Computed values

Zr3TiO8 [P-43m], Bi substituting for Ti, 1 in 4; vdW-DF-C09; total spin magnetic moment of the cell 1 Bohr magnetons; maximum site-projected spin moment 0.188 Bohr magnetons
FeAcNaH$_6$ [P3m1], neutral Na vacancy defect, 54-atom cell; DFT-PBEsol; total spin magnetic moment of the cell 1 Bohr magnetons; maximum site-projected spin moment 0.188 Bohr magnetons